formula, system, theory, remark, result
C_Si near the 4H-SiC(0001)/Al2O3 interface, "within the 4H-SiC layer, 0.6 Å from its C-polar (000-1) face adjoining Al2O3 at interface 2, site bonded to 4 C", DFT (r2SCAN), one site in one model; a metastable level in HSE06; includes a wider rearrangement of the stack; the same calculation in HSE06 missed its lab check, E(+2/-1) − E_V in terms of the 4H-SiC valence band edge 1.06 eV; E(+1/0) − E_V in terms of the 4H-SiC valence band edge 1.42 eV; E(0/-1) − E_V in terms of the 4H-SiC valence band edge 0.62 eV
a Si vacancy near the interface of SiO2 on 4H-SiC(1-100), "0.2 Å into the 4H-SiC from interface 2, at a site bonded to 3 C + 1 O", HISS, one site in one model; one charge is only metastable; the same calculation in HSE06 missed its lab check, E(-3/-4) − E_V in terms of the 4H-SiC valence band edge 4.22 eV